F6 Na1 Ni1 Tl2 in I4/mmm, tetragonal, at the lattice parameters of NaPdTl2F6 | SOGGA | net magnetic moment μ 0.10 μB/atom
Np1 O1 Se1 in P4/nmm, tetragonal | TASK | net magnetic moment μ 1.00 μB/atom
Ag1 Co3 Sn3 in Cm, monoclinic | r2SCAN | net magnetic moment μ 0.50 μB/atom
Ga1 Mn2 Nb1 in Fm-3m, cubic, ↑↓↑↓ spin stacking of (111) planes | AM05 | net magnetic moment μ 0.00 μB/atom
FeS6F2 in P-1, spins alternating (100) planes | HSE06 | net magnetic moment μ 0.00 μB/atom
Ca1 Cu1 F6 in R-3, rhombohedral | r2SCAN | net magnetic moment μ 0.12 μB/atom
Co1 Pd2 in Cmcm, orthorhombic | LDA (VWN) | net magnetic moment μ 0.86 μB/atom
Hf1 Se6 V1 Zr1 in R3, rhombohedral, at the lattice parameters of HfZrTaSe6 | r²SCAN+D3(BJ) | net magnetic moment μ 0.12 μB/atom